First-principles data

cubic AlP, La atom occupying an Al lattice site (La_Al), charge state q = 0 by r2SCAN → La displacement from the ideal lattice site 0.00 angstrom